{"formula": "C8H5ClP4", "sg": "P-1", "xc": "PET-OMat-S+D3(BJ) (machine-learned potential)", "heat of formation [eV atom⁻¹]": 0.19}
{"formula": "C6Al2Cl10N2S4", "sg": "P-1", "case": "+2% uniaxial strain along [001]", "xc": "rVV10", "conduction-band effective mass [mₑ]": 2.01}